- trigonal Pd₂AgSn₂ in P3̄m1: SOGGA density of states N(E) averaged over approximately EF ± 0.2 eV 0.300 states/eV per atom
- orthorhombic ordered Mg₀.₅Cd₀.₂₅Zn₀.₂₅O in Pmmm: GW (G0W0@r2SCAN) theoretical electronic band gap 2.69 eV
- LaAlSe2 in Pmn21: HISS V/N 24.3 A^3/atom
- monoclinic PbCdSn₂Te₄ in P2/m, -1.6% uniaxial strain along [001]: BEEF-vdW V/N 33.4 A^3/atom
- Ca2Ag2Al in Immm: GGA-PBEsol density of states N(E) averaged over approximately EF ± 0.2 eV 0.469 states/eV per atom, Hill-averaged shear modulus GH 24.15 GPa, Young's modulus E in the Hill approximation 63.01 GPa, Poisson's ratio νH in the Hill approximation 0.305, isotropic aggregate VP 4.321 km s⁻¹, aggregate shear-wave velocity VS 2.291 km s⁻¹
- hexagonal TiSiO₄ in P6₃mc: r²SCAN V/N 20.5 A^3/atom
- Hf2MoIn in Cmmm: HSE density of states N(E) averaged over approximately EF ± 0.4 eV 0.392 states/eV per atom
- tetragonal CsN₃ in P4/mmm: GGA-PBEsol V/N 22.0 A^3/atom
- orthorhombic ordered Cs₀.₅Rb₀.₅AuF₄ in Imm2: WC (remark: doubtful: the cell and its end members may not have kept one structure) CsAuF₄–RbAuF₄ mixing energy (Immm endmembers as reference) 1.986 meV/atom
- Li2RaSiSe4 in I-42m: r2SCAN+SOC V/N 26.3 A^3/atom
- tetragonal Pt₅Au in P4/mmm, +2.4% biaxial strain in the (001) plane: HSE theoretical electronic band gap 0.00 eV
- orthorhombic ordered Hg₀.₇₅Zn₀.₂₅Se₀.₅Te₀.₅ in Amm2, on the lattice of Cd3ZnSe2Te2: r²SCAN (remark: without LO-TO splitting) highest phonon wavenumber at q = 0 (without LO–TO splitting) 171 cm⁻¹
- Mo4Cu in I4/m: r²SCAN ρ0 × λ (∥ c) 7.430 10⁻¹⁶ Ω m²
- rhombohedral LiScSn₂O₆ in R3: HSE (remark: without LO-TO splitting) highest phonon wavenumber at q = 0 (without LO–TO splitting) 717 cm⁻¹
- monoclinic ordered In₀.₂₅Ga₀.₅Al₀.₂₅As₀.₅P₀.₅ in P2: PBEsol+D3(BJ) InGa₂AlP₄–InGa₂AlAs₄ mixing energy (P4̄2m endmembers as reference) 6.721 meV/atom
- orthorhombic TaAu in Cmcm: TM V/N 17.2 A^3/atom
- tetragonal Ag₂ZnPbTe₄ in I4̄2m, at 3 GPa: GGA-PBEsol (remark: without LO-TO splitting) highest phonon wavenumber at q = 0 (without LO–TO splitting) 206 cm⁻¹
- hexagonal TaNiGa in P6̄2m: HSE03 theoretical electronic band gap 0.00 eV
- trigonal Ga₆NP₄As in P3m1: OFR2 formation enthalpy -0.35 eV atom⁻¹
- cubic Laves phase SrPt₂: GGA-PBEsol (remark: without LO-TO splitting) highest phonon wavenumber at q = 0 (without LO–TO splitting) 197 cm⁻¹
- Mn2CoSn in F-43m, +2% biaxial strain in the (111) plane: HSE density of states N(E) averaged over approximately EF ± 0.2 eV 0.659 states/eV per atom, E(ε) − E(0) 8.130 meV/atom, average in-plane stress (tensile positive) 2.925 GPa
- hexagonal ZrAuCu₄ in P6/mmm: r²SCAN ρ 10.34 g/cm³, mean nearest-neighbour (NN) spacing 2.552 angstrom, lattice parameter a 4.199 angstrom, unit-cell edge length c 5.707 angstrom, average Cu-site bond length (3 nearest neighbors) 2.424 angstrom
- orthorhombic ordered AlP₀.₅As₀.₂₅Sb₀.₂₅ in Amm2, +0.75% biaxial strain in the (001) plane: r²SCAN softest optical mode frequency at q = 0 (negative if unstable) 66.35 cm⁻¹, directionally averaged lattice thermal conductivity κL at room temperature 40.95 W/(m·K), mean κ_lat of the monoisotopic crystal at room temperature 41.73 W/(m·K)
- tetragonal K₂Ba₂BiSb in P4̄m2, 1 + 1 superlattice: r²SCAN static dielectric constant ε0 9.2
- B2 ZnMn in Pm-3m: r²SCAN theoretical electronic band gap 0.00 eV
- trigonal CsTl₂I₃ in P3̄m1: HSE softest optical mode frequency at q = 0 (negative if unstable) 24.49 cm⁻¹
- tetragonal LiIn₃P₂Se₂ in P4̄m2: r²SCAN softest optical mode frequency at q = 0 (negative if unstable) 49.99 cm⁻¹
- Hg2MnZnS2Se2 in P1: GGA-PBEsol formation enthalpy -0.37 eV atom⁻¹
- monoclinic Al₂B₂AsP₃ in Pm: HSE V/N 16.2 A^3/atom
- monoclinic Sc₂NbVO₇ in Cm: PET-OMat-S (machine-learned potential) (remark: without LO-TO splitting) highest phonon wavenumber at q = 0 (without LO–TO splitting) 934 cm⁻¹
- trigonal SnGe₂STe₂ in P3m1, at 2 GPa: r2SCAN-L V/N 26.1 A^3/atom
- hexagonal ZrAuZn₄ in P6/mmm, +0.8% biaxial strain in the (11-20) plane: mBEEF theoretical electronic band gap 0.00 eV